First-principles data

Compound, System, Method, Remark, Vertical +2 → +1 trap level referenced to the VBM of 4H-SiC [eV], Ionic relaxation energy in charge state +1 after a vertical transition from charge state +2 [eV], Configuration coordinate displacement ΔQ for the +2/+1 transition [amu^½ Å]
interstitial C near the nitrided SiO2/4H-SiC(11-20) interface, "2.3 Å into the 4H-SiC from interface 2, bonded to 1 C + 1 N + 1 Si at charge +2, bonded to 4 Si at charge -1", HSE06, one site in one model; one charge is only metastable; the defect moves or rebonds away from this site; its depth differs with its charge; this method missed its lab check; includes rebonding, 1.83, 2.07, 17.9